Calculated properties

Crystal  Symmetry  Method  Result
barium plutonium tantalum oxide (Ba₂PuTaO₆)  #12  r²SCAN+U  mean Bader basin volume (Ba) 23.3 Å³; mean Bader basin volume (Pu) 17.4 Å³; mean Bader basin volume (Ta) 9.0 Å³; mean Bader basin volume (O) 14.1 Å³
manganese iron gold nitride (Mn₂FeAuN)  #123  r2SCAN  mean Bader basin volume (Mn) 10.1 Å³; mean Bader basin volume (Fe) 10.6 Å³; mean Bader basin volume (Au) 22.2 Å³; mean Bader basin volume (N) 9.5 Å³
cesium actinium hafnium sulfide (Cs₂Ac₂HfS₆)  #12  r²SCAN+rVV10  mean Bader basin volume (Cs) 38.7 Å³; mean Bader basin volume (Ac) 25.1 Å³; mean Bader basin volume (Hf) 12.7 Å³; mean Bader basin volume (S) 34.7 Å³
lithium tetraamidoaluminate  #14  r²SCAN+rVV10  mean Bader basin volume (Li) 3.3 Å³; mean Bader basin volume (Al) 4.0 Å³; mean Bader basin volume (N) 19.1 Å³; mean Bader basin volume (H) 4.2 Å³
C14H28N2O4  P-1  r²SCAN+rVV10  mean Bader basin volume (C) 9.0 Å³; mean Bader basin volume (H) 5.7 Å³; mean Bader basin volume (O) 16.9 Å³; mean Bader basin volume (N) 13.1 Å³
intermetallic Y₂ScZn₃  #164  r2SCAN  mean Bader basin volume (Y) 17.0 Å³; mean Bader basin volume (Sc) 13.4 Å³; mean Bader basin volume (Zn) 26.8 Å³
cesium strontium yttrium bromide (CsSrYBr₆)  #163  r²SCAN+rVV10  mean Bader basin volume (Cs) 40.7 Å³; mean Bader basin volume (Sr) 19.7 Å³; mean Bader basin volume (Y) 14.8 Å³; mean Bader basin volume (Br) 45.1 Å³
luzonite-type In₀.₇₅Ga₀.₂₅As  #215  r²SCAN+rVV10  mean Bader basin volume (In) 23.1 Å³; mean Bader basin volume (Ga) 17.3 Å³; mean Bader basin volume (As) 31.6 Å³
potassium copper mercury bromide (KCuHgBr₄)  #11  r²SCAN+rVV10  mean Bader basin volume (K) 23.3 Å³; mean Bader basin volume (Cu) 13.0 Å³; mean Bader basin volume (Hg) 22.6 Å³; mean Bader basin volume (Br) 34.9 Å³
cesium thallium zinc fluoride (CsTlZnF₆)  #74  r2SCAN  mean Bader basin volume (Cs) 39.2 Å³; mean Bader basin volume (Tl) 15.3 Å³; mean Bader basin volume (Zn) 8.4 Å³; mean Bader basin volume (F) 15.9 Å³
LaPdGa5  P4/mmm  r2SCAN  mean Bader basin volume (La) 20.9 Å³; mean Bader basin volume (Pd) 20.1 Å³; mean Bader basin volume (Ga) 19.6 Å³
BaCdPuO5  C2/c  r²SCAN+U  mean Bader basin volume (Ba) 26.1 Å³; mean Bader basin volume (Cd) 18.8 Å³; mean Bader basin volume (Pu) 13.9 Å³; mean Bader basin volume (O) 16.3 Å³
lithium barium silicide (Li₂Ba₃Si₂)  #57  r2SCAN  mean Bader basin volume (Li) 4.4 Å³; mean Bader basin volume (Ba) 32.5 Å³; mean Bader basin volume (Si) 53.0 Å³
FeSe₂F₂  #65  r²SCAN+rVV10  mean Bader basin volume (Fe) 12.5 Å³; mean Bader basin volume (Se) 26.1 Å³; mean Bader basin volume (F) 14.8 Å³
aluminum chromium selenide (AlCr₄Se₈)  #216  r2SCAN  mean Bader basin volume (Al) 6.7 Å³; mean Bader basin volume (Cr) 10.6 Å³; mean Bader basin volume (Se) 29.1 Å³
manganese dioxide  #166  r²SCAN+U+rVV10  mean Bader basin volume (Mn) 6.8 Å³; mean Bader basin volume (O) 12.3 Å³
mercury iron chloride (HgFe₂Cl₆)  #14  r²SCAN+U+rVV10  mean Bader basin volume (Hg) 28.6 Å³; mean Bader basin volume (Fe) 11.2 Å³; mean Bader basin volume (Cl) 30.2 Å³
SrAl2O4  Pnma  r2SCAN  mean Bader basin volume (Sr) 13.5 Å³; mean Bader basin volume (Al) 3.4 Å³; mean Bader basin volume (O) 12.7 Å³
intermetallic La₄Ag₃Sn  #139  r2SCAN  mean Bader basin volume (La) 25.2 Å³; mean Bader basin volume (Ag) 30.5 Å³; mean Bader basin volume (Sn) 37.3 Å³
intermetallic URhIn  #189  r2SCAN  mean Bader basin volume (U) 21.8 Å³; mean Bader basin volume (Rh) 22.1 Å³; mean Bader basin volume (In) 20.0 Å³
Tl₂TcClF₅  #107  r2SCAN  mean Bader basin volume (Tl) 29.5 Å³; mean Bader basin volume (Tc) 10.4 Å³; mean Bader basin volume (Cl) 26.3 Å³; mean Bader basin volume (F) 15.5 Å³
PtH₂Cl₆  #15  r²SCAN+rVV10  mean Bader basin volume (Pt) 14.3 Å³; mean Bader basin volume (H) 4.1 Å³; mean Bader basin volume (Cl) 28.8 Å³
barium nickel phosphide (BaNi₂P₄)  #70  r2SCAN  mean Bader basin volume (Ba) 23.3 Å³; mean Bader basin volume (Ni) 13.0 Å³; mean Bader basin volume (P) 18.1 Å³
intermetallic ZrPt₁₂In₃  #123  r2SCAN  mean Bader basin volume (Zr) 11.3 Å³; mean Bader basin volume (Pt) 17.4 Å³; mean Bader basin volume (In) 12.9 Å³
intermetallic RuRh₄Pd  #123  r2SCAN  mean Bader basin volume (Ru) 13.4 Å³; mean Bader basin volume (Rh) 13.9 Å³; mean Bader basin volume (Pd) 14.2 Å³
calcium oxide  #194  r2SCAN  mean Bader basin volume (Ca) 11.8 Å³; mean Bader basin volume (O) 15.8 Å³
intermetallic CaAgGa  #62  r2SCAN  mean Bader basin volume (Ca) 14.5 Å³; mean Bader basin volume (Ag) 27.3 Å³; mean Bader basin volume (Ga) 23.8 Å³
Ba6MgIn  I4/mmm  r2SCAN  mean Bader basin volume (Ba) 52.6 Å³; mean Bader basin volume (Mg) 50.2 Å³; mean Bader basin volume (In) 60.3 Å³
intermetallic Sc₄Rh₂Pt  #166  r2SCAN  mean Bader basin volume (Sc) 11.5 Å³; mean Bader basin volume (Rh) 30.2 Å³; mean Bader basin volume (Pt) 25.1 Å³
AgInGeO₄  #82  r2SCAN  mean Bader basin volume (Ag) 21.7 Å³; mean Bader basin volume (In) 15.3 Å³; mean Bader basin volume (Ge) 7.8 Å³; mean Bader basin volume (O) 16.7 Å³
lanthanum nickel zinc germanide (La₂Ni₃ZnGe₄)  #115  r2SCAN  mean Bader basin volume (La) 20.8 Å³; mean Bader basin volume (Ni) 14.9 Å³; mean Bader basin volume (Zn) 14.6 Å³; mean Bader basin volume (Ge) 18.7 Å³
intermetallic BaIrCu₂  #160  r2SCAN  mean Bader basin volume (Ba) 28.8 Å³; mean Bader basin volume (Ir) 25.7 Å³; mean Bader basin volume (Cu) 16.6 Å³